DFT (r2SCAN) gives La4CuAl3O12 [R-3c] a volume of 11.1 Å³ per atom.